Simulation summary

Task: estimate the DFT-r2SCAN result for interstitial H next to interstitial H in rhombohedral LaAlO3 (R-3c) (charge 0).
Answer: mean Bader charge on 4 O atoms at 4.2 Å from the defect centre -1.55 e

Task: estimate the DFT-PBEsol result for hexagonal gallium monophosphide (#186) (WZ phase).
Answer: lattice parameter a 3.835 Å and lattice parameter c 6.322 Å

Task: estimate the ωB97M-V/C-PCM//B3LYP-D4 with no outer waters result for the aqueous equilibrium [Hf(OH)4(H2O)2] + C4H6O5 ⇌ [Hf(C4H3O5)(OH)(H2O)3] + 2 H2O (ligand, in any protonation state: L-malate) (remark: not checked against measurements, and ωB97M-V/SMD's mean absolute error on binding constants is 9.3 log units).
Answer: log K at 25 °C 7.1

Q: What does HSE06 on r2SCAN geometries give for an O atom (bonded to 3 Ga at 1.85 to 1.92 Å) in amorphous In-Ga oxide (In:Ga = 1:5) (defect-free, quenched sample 7) (remark: such values missed their lab check; a learned potential made the glass)?
A: The C_Q(¹⁷O) is 6.90 MHz.

Q: What does PBEsol on HSE06 geometries give for Al replacing Zr next to C replacing O in ordered Hf0.5Zr0.5O2 (#7) (polar orthorhombic phase, Hf and Zr in alternate (001) planes, charge 0, spin 1/2, on the O site with 1 Hf and 2 Zr at a mean 2.11 Å, about C1 symmetry, nucleus: Hf with 7 O at 2.03 to 2.84 Å and 1 C at 2.31 Å, 2.31 Å from the atom with the most spin) (remark: the isotropic part lacks core polarization)?
A: The isotropic component of the ¹⁷⁷Hf hyperfine tensor is -21.7 MHz and the axial part (A∥ − A_iso)/2 of the ¹⁷⁷Hf hyperfine tensor is 0.47 MHz.

Q: What does LAK on r2SCAN geometries give for 4H-SiC (P63mc) with Mg on 6.25% of the C sites (3.0×10²¹ cm⁻³) (periodic array of neutral dopants, site beside 4 Si (quasi-cubic), at the undoped r2SCAN lattice, site symmetry 1, no spin-orbit coupling) (remark: not checked against measurements; the structure may be peculiar to so small a cell; another form is close in energy, and other methods may prefer it; the conduction band edge is ill-defined)?
A: The doping-induced energy shift of the fourth-lowest CBM-derived level is 0.120 eV, the spectral-weight fraction of the fourth-lowest CBM-derived level is 14 %, the shift on doping of the fifth-lowest level into which the conduction band edge splits is 0.285 eV, the spectral weight of the fifth-lowest level into which the conduction band edge splits is 13 %, the shift on doping of the sixth-lowest level into which the conduction band edge splits is 0.503 eV and the spectral weight of the sixth-lowest level into which the conduction band edge splits is 9.0 %.

Q: What does HSE06 on r2SCAN geometries give for an In atom (neighbours O at 2.08, 2.13, 2.19 and 2.20 Å; nearest metal Ga at 3.05 Å; 1.87 Å from the defect) with the most spin in its sphere at an O vacancy holding one H (charge 0; as H on metal; the missing O was bonded to 2 In and 1 Zn; nearest metals In at 1.9 Å, Zn at 2.0 Å, In at 2.5 Å, Ga at 3.3 Å and In at 3.5 Å) in a-InGaZnO (In:Ga:Zn = 3:1:1) (remark: not checked against measurements; a learned potential made the glass; it may ionize in a larger cell; this method's Ga and In couplings were 30 to 70% too small in two measured radicals; the isotropic part lacks core polarization; this form is never the stable one in HSE06)?
A: The isotropic ¹¹⁵In HFCC is 3869 MHz, the principal value of A(¹¹⁵In) with the smallest magnitude is 3766 MHz, the ¹¹⁵In hyperfine interaction along the principal axis of second-strongest coupling is 3767 MHz and the ¹¹⁵In hyperfine coupling tensor principal component (largest in magnitude) is 4074 MHz.

Q: What does r2SCAN ΔSCF give for a Zn atom (neighbours O at 1.95, 1.97 and 2.04 Å; H at 1.61 Å; nearest metal Zn at 2.80 Å; 1.61 Å from the defect) at an O vacancy holding two H (charge 0; as two H on metals; the missing O was bonded to 1 In and 2 Zn; nearest metals Zn at 1.9 Å, In at 2.1 Å, Zn at 2.1 Å, Zn at 2.8 Å and Zn at 3.0 Å) in a-InGaZnO (In:Ga:Zn = 5:1:6) (remark: not checked against measurements; a learned potential made the glass; includes a lasting rearrangement of the glass)?
A: The Zn 2p core-level binding energy shift relative to the Zn average in the defect-free film is 0.16 eV.

Task: estimate the RPBE//r2SCAN+rVV10 result for the etch step (*Ge)GeF3 + Br(g) → *Ge• + GeBrF3(g) (Br• breaking the last Ge-Ge back bond; once the site has reacted with 2 F2) on mono-F-terminated Ge(100)-(2×1) (one F bonded to each dimer atom) (surface unit cell of 1.28 nm²) (remark: r2SCAN+rVV10 missed its lab check on barriers; a barrierless path may exist; any barrier to the etchant's arrival is left out; its electronic state is in doubt; other bonds change too; semilocal DFT tends to lower or remove radicals' barriers; the saddle covers only a later part of the step; the saddle covers only part of the step).
Answer: reverse activation energy from the adsorbed products 0.79 eV

Task: estimate the TASK on r2SCAN+rVV10 geometries result for a shorted BaTiO3 FeCAP (P4mm phase, (001) orientation) with SrO-terminated SrRuO3(001) on both sides (17 cation planes thick, ending in TiO2, cubic perovskite SrRuO3 strained to fit the film, abrupt single-domain model, with Al in place of all the outermost cations at its top interface, polarized toward the top interface, reached by spontaneous reversal from the opposite polarity) (remark: not checked against measurements; sensitive to spin).
Answer: shift of the top interface's electron barrier from the stoichiometric interface's (with the stoichiometric capacitor polarized the opposite way) 0.35 eV

Task: estimate the transition-state theory with Eckart tunneling on ωB97M-V//ωB97X-D3(BJ) result for the gas-phase reaction MoF5 + HCOOH → Mo(HCOO)F4 + HF (remark: this method missed its lab check on rates; a lower saddle may exist; overstated, as the saddle lies below the reactants).
Answer: log10 of the high-pressure-limit rate constant (cm³ molecule⁻¹ s⁻¹) at 100 °C -13.6, log10 of the high-pressure-limit rate constant (cm³ molecule⁻¹ s⁻¹) at 200 °C -13.8, log10 of the high-pressure-limit rate constant (cm³ molecule⁻¹ s⁻¹) at 300 °C -13.9 and log10 of the high-pressure-limit rate constant (cm³ molecule⁻¹ s⁻¹) at 400 °C -13.9

Task: estimate the DFT-r2SCAN result for an O atom (bonded to 2 Ga and 1 Zn at 1.82 to 2.00 Å) in amorphous gallium zinc oxide with an atomic Ga:Zn ratio of 5:1 (sample 6, generated by quenching, no defect introduced) (remark: such values missed their lab check; a learned potential made the glass).
Answer: C_Q(¹⁷O) 5.77 MHz and quadrupolar asymmetry 0.36

Task: estimate the PBEsol ΔSCF on r2SCAN+rVV10 geometries result for a C atom (in C5O5W; bonded to O and W; C-O 1.14 Å, C-W 2.05 Å; one of 4 alike) of the adsorbed product of the step W(CO)6 → W(CO)5* + CO on SiO2(101) (α-cristobalite, single SiOH: 4.9 nm⁻²) (at a coverage of 0.61/nm²) (remark: its lab check passed, but had no case like this; the product may have lower forms).
Answer: binding energy Eb of the carbon 1s level with respect to the vacuum level of the surface without adsorbates (calibrated to one measured line) 292.34 eV

Q: What does optB86b-vdW on r2SCAN geometries give for Rh migration by the vacancy mechanism in HfN (Fm-3m) (on Hf's site, paired with a vacancy of Hf) (remark: not checked against measurements)?
A: The solute–vacancy binding energy (positive = attractive) is -0.04 eV.

Task: estimate the rev-vdW-DF2 on r2SCAN+rVV10 geometries result for the reaction Si-C + H2S → Si-SH + H-C of one molecule with one Si-C bond in amorphous Si-O-C network in which 9% of the atoms are C and none are H (model stoichiometry Si42C10O64) (avg. over 3 typical bond sites) (remark: the same calculation in r2SCAN+rVV10 missed its lab check on reaction energies; the glass is a bond-switching model; many such bonds gave no path).
Answer: reaction energy relative to the gas-phase molecule and the pristine glass (negative = exothermic) 1.14 eV

Q: What does r2SCAN+rVV10 give for a single Au adatom on Ni(111) under 1.5% of biaxial compression (remark: not checked against measurements)?
A: The ΔE_hop, easy direction is 0.087 eV.

Q: What does optB88-vdW//rev-vdW-DF2 give for CH3OH* → CH3O* + H* on Ru(0001) precovered with 2.9 CH2CHCH2/nm² (1.02 nm² surface supercell) (remark: the same calculation in rev-vdW-DF2 missed its lab check on clean surfaces' barriers; it binds differently on the clean surface)?
A: The transition-state destabilisation relative to the clean surface, both energies referenced to the gas (positive = less stable) is -0.02 eV.

Task: estimate the r2SCAN on HSE06 geometries result for Ru replacing Al in sapphire (aluminum(III) oxide) (charge -2, spin 1/2, about C1 symmetry, nucleus: O with 3 Al at 1.77 to 1.90 Å and 1 Ru at 2.10 Å, 2.1 Å from the atom with the most spin) (remark: this charge is never the stable one; in a test radical the isotropic part was over 25% off the all-electron value).
Answer: ¹⁷O isotropic hyperfine coupling constant -3.36 MHz and electron–nuclear dipolar coupling constant T for ¹⁷O (A∥ = A_iso + 2T) -1.01 MHz

Task: estimate the optB88-vdW//rev-vdW-DF2 result for the SiH4* + Cl* → SiH3* + HCl* step on Si-terminated TaSi2(10-12) bearing a Cl precoverage of 9.2 atoms per nm² (1.53 nm² surface supercell) (remark: the same calculation in rev-vdW-DF2 missed its lab check on clean surfaces' barriers; the surface itself rearranges; the layer rearranges into a higher form than its reference, and a lower one may exist; the layer has a lower arrangement that the search missed; the barrier may be too high, as the path starts above the reactants' lowest state; may include a further rebuilding of the surface; the layer is metastable; only an estimate, as no saddle converged).
Answer: transition-state energy relative to the separately adsorbed products 3.01 eV

Q: What does DFT-HSE06 give for a near-interface Ga dangling bond (three N neighbours) with an extra Cl, Si3N4 on polar-face Al0.25Ga0.75N (in Al0.25Ga0.75N, 0.6 Å from the metal-polar Al0.25Ga0.75N(0001)/Si3N4 interface (no. 1)) (remark: one site in one model; the passivant also bonds to other atoms; this method missed its lab check)?
A: The isotropic N-14 hyperfine coupling constant of the atom with the largest spin density, charge state +1 is 29.7 MHz.

Q: What does PBEsol on r2SCAN geometries give for Ga diffusion via vacancies in hexagonal tantalum(III) nitride (#187) (N-site species + V_N pair, chemical-potential range cut off by elemental precipitation or spontaneous vacancies, stability against other compounds not imposed) (remark: the same calculation in r2SCAN missed its lab check; may not be converged with the cell's size; diffusion in real samples may be far faster)?
A: The activation energy of diffusion with equilibrium vacancies, Ta-rich is 5.39 eV and the activation energy of diffusion with equilibrium vacancies, N-rich is 8.06 eV.

Q: What does DFT-r2SCAN give for an extra Mg atom in amorphous Ir45Ta55 (relaxed from the largest voids, mean over sites) (remark: a learned potential made the glass)?
A: The electrons lost by Mg at the lowest-barrier hop's transition state (Bader analysis) is 1.53 e, the Bader atomic volume of Mg at the saddle point of the lowest-barrier jump is 5.1 Å³, the magnetic moment of Mg at the saddle point of the jump with the lowest migration barrier is 0 Bohr magnetons and the nearest-neighbour distance of Mg at the saddle point of the lowest-barrier hop is 2.43 Å.

Q: What does HSE06 ΔSCF on r2SCAN+rVV10 geometries give for a surface O atom (bonded to 2 Zr, and to Al of the adsorbate; 0.7 Å below the adsorbate-free surface's top heavy atom) beside the adsorbed product of the step O-H* + AlMe2(OiPr) → O-AlMe(OiPr)* + CH4 on hydroxylated monoclinic ZrO2(001), with 7.5 bridging OH per nm² (coverage 0.93 per nm²) (remark: its lab check passed, but had no case like this; the product may have lower forms)?
A: The binding energy Eb of the oxygen 1s level with respect to the vacuum level of the surface without adsorbates (calibrated to one measured line) is 534.92 eV and the O 1s core-level shift with respect to the substrate line is -0.13 eV.

Q: What does BEEF-vdW on rescaled rev-vdW-DF2 geometries give for subsurface interstitial O under the W(110) surface (the most weakly bound atom of an adsorbed layer of 10.5 O atoms/nm² (6 per cell), with the others left on the surface, most stable site up to 2.15 Å deep) (remark: the same calculation in rev-vdW-DF2 missed its lab check on pure metals)?
A: The relative energy (on-surface oxygen taken as zero) is 3.79 eV.

Task: estimate the PBEsol on HSE06 geometries result for C replacing N next to a Si antisite on the N site in beta-trisilicon tetranitride (charge +1, spin 1/2, on the N site with 3 Si at a mean 1.73 Å and the N site with 3 Si at a mean 1.73 Å, about C1 symmetry, nucleus: N with 3 Si at 1.69 to 1.75 Å, 3.04 Å from the atom with the most spin) (remark: this charge is never the stable one).
Answer: ¹⁴N Fermi contact hyperfine constant 16.1 MHz, axial part b of the ¹⁴N hyperfine interaction (A∥ = a_iso + 2b) 4.65 MHz, ¹⁴N quadrupole coupling constant e²qQ/h -1.61 MHz and spin-up minus spin-down electron count in the atom's Voronoi cell 0.090 electrons

Task: estimate the r2SCAN+rVV10 result for the reaction O-H* + TiCl4 → O-TiCl3* + HCl (first ligand exchange) on GaAs(110) surface with every top-layer Ga capped by one OH and every top-layer As capped by one H (surface cell area 1.35 nm²).
Answer: Bader charge on the reacting O atom in the transition state -1.18 e, Bader charge on the reacting H atom in the transition state 0.51 e, Bader charge on the reacting Ti atom in the transition state 2.10 e and Bader charge on the reacting Cl atom in the transition state -0.59 e

Task: estimate the r2SCAN on HSE06 geometries result for Ge replacing Ga next to N replacing O in β-gallium sesquioxide (charge +1, spin 1/2, on the Ga site with 4 O at a mean 1.84 Å and the O site with 3 Ga at a mean 1.87 Å, about C1 symmetry, nucleus: Ge with 3 O at 1.76 to 1.77 Å and 1 N at 1.83 Å, part of the defect, 1.83 Å from the atom with the most spin).
Answer: ⁷³Ge quadrupolar coupling constant -21.1 MHz and spin-up minus spin-down electron count in the atom's Voronoi cell -0.003 electrons

Q: What does PBE0-D3(BJ) on r2SCAN+rVV10 geometries give for one He atom in amorphous Y2O3 network (at the minimum-energy site of one simulation cell, centre 2.25 Å from the closest atom of the guest-free glass, closest contact He···Y = 2.32 Å) (remark: not checked against measurements; a learned potential made the glass)?
A: The ΔE_sol (free gas → dissolved state, negative if exothermic) is 0.41 eV.

Q: What does HSE06 on r2SCAN geometries give for orthorhombic hafnium(IV) oxide (#29) (polar o-phase (b < c < a setting), (001)[100] shear, remaining stresses relaxed) (remark: the same calculation in r2SCAN missed its lab check; the functionals may not fail in the same way)?
A: The ideal shear strength (estimated at the r2SCAN peak strain) is 5.10 GPa.

Task: estimate the PBEsol on HSE06 geometries result for C at a substitutional site next to Te at a substitutional site in c-elemental silicon (charge +1, spin 1/2, about C3v symmetry, nucleus: Si with 4 Si at 2.35 to 2.36 Å, 3.35 Å from the atom with the most spin, mean of 3 alike) (remark: sensitive to the k-mesh).
Answer: spin-up minus spin-down electron count in the atom's Voronoi cell 0.025 electrons

Q: What does DFT-r2SCAN give for an O atom (bonded to 2 In, 1 Ga and 1 Zn; to 1 In, 1 Ga and 1 Zn without the defect; 2.65 Å from the defect) at an O vacancy with one H 3.7 Å away (charge -1; as H on metal; the missing O was bonded to 1 In, 1 Ga and 2 Zn; the metals nearest to the vacant site are Ga at 1.2 Å, Ga at 1.7 Å, Ga at 2.8 Å, Zn at 3.0 Å and In at 3.3 Å) in amorphous InGaZnO4 (cooled at 3 K/ps) (remark: not checked against measurements; a learned potential made the glass; it may ionize in a larger cell; metals trap two of the electrons, and in HSE06 such forms are almost never as stable as charge +1; without the cell's charged background, about 0.2 eV higher per unit of positive charge; with the core hole its sign may differ)?
A: The initial-state O 1s core-level binding energy shift relative to the O average in the defect-free film is 0.57 eV and the defect-induced initial-state shift in the O 1s binding energy of the same atom is 0.24 eV.

Task: estimate the ωB97M-V//ωB97X-D3(BJ) result for gaseous PtCp2 (name: bis(cyclopentadienyl)platinum).
Answer: adiabatic IP 5.89 eV